Compound, Symmetry, Theory, Remark, GdBiO3–GdBiS3 mixing energy (Cm endmembers as reference) [meV atom⁻¹]
BiGdO2S, Cm, r²SCAN, doubtful: it includes the strain energy of another functional's geometry, 127.8